Computed values

We ran optB88-vdW//rev-vdW-DF2 on the reaction CHC* → CH* + C* on Ni/Si-terminated NiSi(010) (axes b < a < c) (remark: not checked against measurements) and found that its reaction energy (each species adsorbed separately) is -0.18 eV.
We ran optB88-vdW//rev-vdW-DF2 on the reaction Mo((CH3)3CN)2(N(CH3)2)2* + H* → Mo((CH3)3CN)2(N(CH3)2)* + HN(CH3)2* on Mo(111) (remark: this method puts whole depositions too far uphill) and found that its reaction energy (each species adsorbed separately) is -1.26 eV.
We ran rev-vdW-DF2 on CH3CHCHC* → CH2CHCHC* + H* on Co/Si-terminated CoSi(100) (remark: not checked against measurements) and found that its reaction energy (each species adsorbed separately) is 0.33 eV.
When splitting of chemisorbed Si3H8 into adsorbed SiH3SiH2SiH2 and a hydrogen adatom on Si-terminated NbSi2(10-12) is calculated with r2SCAN+rVV10//rev-vdW-DF2 (remark: not checked against measurements), the reaction energy (each species adsorbed separately) is -0.89 eV.
When the reaction ZnEt2 → ZnEt* + Et* (ZnEt2 = diethylzinc) on a-Al2O3 slab with 7.2 surface OH per nm² (1.11 nm² periodic slab model) is calculated with ωB97M-V//r2SCAN+rVV10 (remark: not checked against measurements; one patch of a glass that a learned potential made; other bonds change too; the product is barely a minimum; the slab has a lower form), the reaction energy (from the separated reactants to the adsorbed products) is 0.12 eV.
We ran optB88-vdW//rev-vdW-DF2 on the reaction SiI3CH2CHCH2(a) → SiI2CH2CHCH2(a) + I(a) on δ-Ni2Si(100), Ni termination, b < a < c axis convention (remark: not checked against measurements) and found that its reaction energy (each species adsorbed separately) is -2.09 eV.
We ran optB88-vdW//rev-vdW-DF2 on the reaction Al(CH3)Cl2* → Al(CH3)Cl* + Cl* on Cu(111) (remark: this method puts whole depositions too far uphill) and found that its reaction energy (each species adsorbed separately) is 0.26 eV.
We ran rev-vdW-DF2//r2SCAN+rVV10 on the reaction Mo(CO)6 → Mo(CO)5* + CO at a full inhibitor layer of butylphosphonic acid (bound by BuPO3H2 + OH* → PC4H10O3* + H2O; 3.4 per nm²) on a-SiO2 slab with 4.1 surface OH per nm² (1.45 nm² periodic slab model) (remark: not checked against measurements; one patch of a glass that a learned potential made; the slab has a lower form) and found that its reaction energy (from the separated reactants to the adsorbed products) is 1.95 eV and its reaction energy (from the separated reactants to the separated products) is 2.14 eV.
When the dissociation of adsorbed SiH4 to adsorbed SiH3 and H on Rh(111) with 1.3 preadsorbed acetylacetonate ligands per nm² (1.57 nm² cell, acac: acetylacetonate) is calculated with rev-vdW-DF2 (remark: not checked against measurements; it may split as it lands; a bond is so stretched that an adsorbate may be little more than its pieces; an adsorbed state may be short-lived), the reaction energy (each species adsorbed separately) is -2.52 eV.
We ran r2SCAN+rVV10 on the reaction PH2(tBu) → PH2* + tBu* (PH2(tBu) = (tert-butyl)phosphine) on bare Si0.5Ge0.5(100) in the p(2×2) buckled-dimer reconstruction (1.22 nm² periodic slab model) (remark: not checked against measurements; one random arrangement of the alloy) and found that its reaction energy (from the separated reactants to the adsorbed products) is -1.84 eV.
When CCHO* + O* → CCO* + OH* on Ir(211) is calculated with RPBE//rev-vdW-DF2 (remark: not checked against measurements), the reaction energy (each species adsorbed separately) is -0.08 eV.
We ran r2SCAN+rVV10 on the reaction MoO2Cl2 → MoO2Cl* + Cl* on bare C54-TiSi2(001) (1.57 nm² cell) (remark: not checked against measurements; other bonds change too; the slab has a lower form) and found that its reaction energy (from the separated reactants to the adsorbed products) is -5.48 eV.
When the reaction N-H* + HfI4 → N-HfI3* + HI at a full inhibitor layer of acetylacetone (enol) (bound by Hacac + NH2* → C5H7O2* + NH3; 3.4 per nm²), less one molecule per cell, on amorphous Si3N4 with 4.3 NH2 and 4.3 NH per nm² (1.16 nm² cell) is calculated with rev-vdW-DF2//r2SCAN+rVV10 (remark: not checked against measurements; its edge-sharing tetrahedra may be unusually reactive; one patch of a glass that a learned potential made; the slab has a lower form), the reaction energy (from the separated reactants to the separated products) is 0.34 eV.
When I elimination from cyclo[C(CH2CH3)(SiI)CHCHCHCH]* to give cyclo[C(CH2CH3)(Si)CHCHCHCH]* + I* on the Si-terminated (011) face of IrSi (b < a < c) is calculated with optB88-vdW//rev-vdW-DF2 (remark: not checked against measurements), the reaction energy (each species adsorbed separately) is 0.07 eV.
When CH3N(C)CH3(a) → CH3N(C)CH2(a) + H(a) on the Co(0001) facet is calculated with optB88-vdW//rev-vdW-DF2 (remark: not checked against measurements), the reaction energy (each species adsorbed separately) is 0.55 eV.
We ran optB88-vdW//rev-vdW-DF2 on the reaction RuO(PhEt)* → Ru(PhEt)* + O* on Ru(10-15) (PhEt: ethylbenzene) (remark: this method puts whole depositions too far uphill) and found that its reaction energy (each species adsorbed separately) is -0.54 eV.